{"compound": "MoNbS₂Se₂", "space_group": "Cm", "method": "PBE+D3(BJ)", "enthalpy of formation [eV per atom]": -0.9}
{"compound": "Li2TaNbO6", "space_group": "R3", "method": "r2SCAN meta-GGA", "remark": "doubtful: it includes the strain energy of another functional's geometry", "enthalpy of formation [eV per atom]": -2.8}